First-principles data

At the PBEsol on rescaled r2SCAN geometries level, a freestanding 1.22-nm-thick (100)-oriented thin film of cubic PtAl in P2₁3 (thickness 10 atomic layers, each face terminated by Al and Pt and cut 0.92 Å above the subsurface Al/Pt layer, ordered H adatoms on the top face only, areal density 4.2 nm⁻²) (remark: not checked against measurements) shows a surface binding energy per adsorbed H atom with respect to ½ H₂ (negative if favourable, not ZPE-corrected) of -0.37 eV.